First-principles data

Calculations on tetragonal ZrO2 (under biaxial strain of -2.4% in the (110) plane) with BLYP yield a theoretical smallest direct gap of 4.006 eV. As measured, ZrO2 (tetragonal, P42/nmc) has a smallest direct gap of 5.87 eV (film, nanostructure, 5 nm layers in Al2O3 nanolaminate, Al2O3 absorption subtracted, optical transmission and reflection).
With PBEsol, we obtain for Ni2Cu3Al3 (P4mm) (at 5 GPa) a volume per atom of 11.9 Å³ per atom.
Calculations on cubic Zr3N4 with PBEsol yield a lowest zone-center optical phonon frequency (negative if imaginary) of 140.7 cm^-1.
Calculations on a freestanding sheet of SnS2 (uniaxial strain of +2% parallel to the shortest primitive vector) with MACE-MPA-0 (machine-learned potential) yield an energy relative to the unstrained structure of 3.005 meV atom⁻¹ and a 2D uniaxial stress σ (positive in tension) of 1.180 N/m.